- inverse Heusler Fe₂CoSi in F4̄3m, #216: HSE06 hybrid DFT (remark: doubtful: the run may have ended in a false, metastable or unconverged electronic or spin state; without LO-TO splitting) maximum zone-center phonon frequency (no LO-TO splitting) 315 cm⁻¹
- Al1 Fe2 Pd2 in R3̄m, #166: PBEsol+SOC total magnetic moment per atom 1.15 Bohr magnetons per atom
- Sc2AuGa3 in P3m1: r2SCAN meta-GGA (remark: without LO-TO splitting) maximum zone-center phonon frequency (no LO-TO splitting) 246 cm⁻¹
- BaMgYWO6 in Cm: HSE06 hybrid DFT calculated E_gap 0.00 eV